Computed values

| Compound | Space group | Case | Theory | Result | expt. |
|---|---|---|---|---|---|
| Mo5B2Si | I4/mcm | at 7.5 GPa | r²SCAN | a-axis lattice constant 5.982 Å; lattice parameter c 11.00 Å; D_calc 8.936 g/cc; ⟨d_NN⟩ 2.279 Å; minimum distance from Si to its nearest neighbors 2.545 Å; longest center-to-vertex distance in the Si coordination polyhedron 2.750 Å | Mo5B2Si (T2, tetragonal D8, I4/mcm) at ambient pressure: density 8.8 g/cm³; Mo5B2Si (tetragonal, I4/mcm) at ambient pressure: a = 5.998, c = 11.027 Å |
| NiHgO4 | Amm2 | - | rev-vdW-DF2 | magnetic moment per atom 0.04 Bohr magnetons per atom | - |